| Compound | Symmetry | Case | Theory | Remark | Result |
|---|---|---|---|---|---|
| O₁₆Si₃Sn₉ | No. 21 | +3% biaxial strain in the (001) plane, other dimensions held | PET-MAD-S 1.6 (machine-learned potential) | - | strain-induced change in total energy 12.82 meV atom⁻¹; average in-plane stress (tensile positive) 4.481 GPa |
| Ti2Ru4RhAl3 | P4mm | -2.25% biaxial strain in the (110) plane, other dimensions held | DFT (PBEsol) | doubtful | strain-induced change in total energy 25.20 meV atom⁻¹ |
| GeMoSi₃W | No. 8 | +2% biaxial strain in the (001) plane | PET-MAD-S 1.6 (machine-learned potential) | - | strain-induced change in total energy 14.34 meV atom⁻¹; average in-plane stress (tensile positive) 8.091 GPa |
| rutile TiO2 | P42/mnm | +2.25% biaxial strain in the (001) plane | Buckingham (force field) | - | strain-induced change in total energy 13.78 meV atom⁻¹; average in-plane stress (tensile positive) 9.370 GPa |